First-principles data

Compound, Symmetry, Case, Theory, Remark, Result, expt.
MoGeSi, I4mm, "(110) surface, 11.6 Å film", DFT (PBE), -, surface formation energy 1.91 J/m², -
Ge3Si, P3m1, "neutral Ge monovacancy (site 9 of 9), 36 atoms per supercell", DFT (PBE), -, average outward relaxation of the first-neighbor shell around the defect -0.622 Å; largest displacement magnitude among host-lattice atoms 2.332 Å, -
Ta2PdSe6, C2/m, "neutral Se monovacancy (site 3 of 3), 27-atom supercell, elemental reference states", rev-vdW-DF2, -, formation energy E_f 2.73 eV, -
gold(111) slab, Fm-3m, 11.8-Å-thick slab, SevenNet-0 (machine-learned potential), -, surface formation energy 0.72 J/m², "Au (Fm-3m): mean surface energy = 1.41 J/m² (at melting point, in vacuum, zero creep)"
CuSn4(110) slab, Ccce, 8.5-Å-thick slab, DFT (PBEsol), doubtful: it includes the strain energy of another functional's geometry, surface formation energy 0.61 J/m², -
Al5PAs3Sb(010) slab, Imm2, 4.1-Å-thick slab, PBE+D3(BJ), -, ionisation energy 4.99 eV, -
Ge4SSe3, -, atomically thin sheet, HSE03, -, ionisation energy 4.39 eV, -
In2AlP2As(100) slab, Imm2, 8.3-Å-thick slab, DFT (PBE), "doubtful: the k-points may have missed a band edge, or a crossing of bands", electron affinity 3.88 eV, -
NaLi3Nb4O12, R3, -, DFT (PBEsol), -, formation energy from the elements -2.65 eV per atom, -
HfSe(11-20) slab, P-6m2, 7.0-Å-thick slab, DFT (PBEsol), -, ionisation energy 3.72 eV, -
InGaAu2S6, P1, -, PET-MAD-S 1.6 (machine-learned potential), -, formation energy from the elements -0.37 eV per atom, -
RbKMg2F6, P4/mmm, "neutral K antisite on the Mg site, 30 atoms per supercell", PBE+D3(BJ), -, calculated largest eigenvalue gap in the neighborhood of the Fermi level 7.560 eV; calculated energy gap between occupied and unoccupied states 0.000 eV, -
IGZO(11-20) slab, R3m, 6.6-Å-thick slab, DFT (PBEsol), -, electron affinity 4.74 eV, -
α-Sr3P2O8, R-3m, "neutral Sr vacancy (6-fold site), 52-atom cell", r2SCAN meta-GGA, -, total magnetization of the cell 2 μ_B; maximum local spin moment 0.124 μ_B, -
TiTaRe2(110) slab, Fm-3m, 4.5-Å-thick slab, r2SCAN meta-GGA, doubtful: it includes the strain energy of another functional's geometry, surface formation energy 3.15 J/m², -
Si5GeAs3P3, -, atomically thin sheet, PET-OMAD-S (machine-learned potential), -, formation energy from the elements -0.07 eV per atom, -
HfSnGe4Si2O16, Cm, -, r²SCAN+rVV10, doubtful: it includes the strain energy of another functional's geometry, "energy of mixing ΔE_mix (reference states: SnGe2SiO8 and HfGe2SiO8, both in space group Pm) 3.864 meV per atom", -
fluorite-type CoSi2, Fm-3m, "(111) surface, 12.4 Å film", LDA (VWN), doubtful: it includes the strain energy of another functional's geometry, surface formation energy 1.75 J/m², -
sulphur, P3221, -, r²SCAN+rVV10, -, VRH shear modulus G 8.55 GPa; VRH-averaged elastic modulus E 21.99 GPa; polycrystalline Poisson's ratio ν (Hill average) 0.287, "S (Fddd): Young's modulus = 19.5 GPa; S (amorphous, glassy): Poisson's ratio = 0.379 (273 K); S (orthorhombic, Fddd): shear modulus = 5.3 GPa (single crystal, 298 K, isotropic average)"
fergusonite YNbO4, C2/c, "neutral Y vacancy, 24-atom cell, from the pure elements", r2SCAN meta-GGA, -, formation energy E_f 15.94 eV, -
Sn3S2Se4, Cm, -, r²SCAN+rVV10, -, CBM effective mass 0.35 mₑ, -
ZrTiSe2Te2, Pm, -, optB88-vdW, -, density of states within about 0.2 eV of the Fermi energy 0.317 states/eV per atom, -
KLaO2, R-3m, "substitutional Y impurity at the La site, on 1 of 7 sublattice sites", DFT (PBEsol), -, lattice parameter a 3.653 Å; c-axis lattice parameter 18.53 Å; mean distance between the dopant and its 6 nearest neighbours 2.319 Å; change in cell volume per atom -1.941 %, -
niobium(V) oxide(010) slab, Pmmn, 12.8-Å-thick slab, r2SCAN meta-GGA, -, surface formation energy 0.79 J/m², -
Sr2HfZrO6, P4/mbm, "neutral Hf vacancy, 40-atom cell, from the pure elements", PET-OMat-S (machine-learned potential), -, formation energy E_f 16.62 eV, -
nickel monosilicide, -, "slab model of the (001) surface, ~11 Å thick", DFT (PBE), -, density of states within about 0.2 eV of the Fermi energy 0.367 states/eV per atom, -
BiSbSeTe2, -, "neutral Sb vacancy (next to 1 Se and 5 Te) in a sheet, 20-atom cell", DFT (PBE), -, z_max − z_min of the atomic positions 7.729 Å; average outward relaxation of the first-neighbor shell around the defect -0.025 Å; largest displacement magnitude among host-lattice atoms 1.368 Å, -
V3Si4As2, C222, -, PET-MAD-S 1.6 (machine-learned potential), -, formation energy from the elements -0.28 eV per atom, -
Bi3SbS2Te2Se2, Cm, -, DFT (PBEsol), doubtful: it includes the strain energy of another functional's geometry, "energy of mixing ΔE_mix (reference states: Bi3SbS2Te4 and Bi3SbS2Se4, both in space group Cm) -12.84 meV per atom", -
Zn2SeTe, R3m, "neutral Te vacancy, under +0.5% of biaxial strain in the (0001) plane ({111} on the underlying cubic axes), 28-atom cell, from the pure elements", DFT (PBEsol), -, formation energy E_f 2.66 eV, -
W3GeSi5, Fmm2, "substitutional In impurity at the Si site (next to 3 Ge, 2 Si and 5 W), on 1 of 15 sublattice sites", DFT (PBEsol), -, density of states within about 0.4 eV of the Fermi energy 0.191 states/eV per atom, -
rock-salt zirconium mononitride(001) slab, -, 20.5-Å-thick slab, r2SCAN meta-GGA, -, work function Φ 2.07 eV, ZrN (Fm-3m): work function = 3.9 eV